With G0W0 with spin-orbit coupling, we obtain for double perovskite Ca2ScNbO6 a computed energy gap of 5.42 eV.
With HSE06, we obtain for BiGaO4 (P2/c) a mean atomic volume of 11.3 Å3/atom.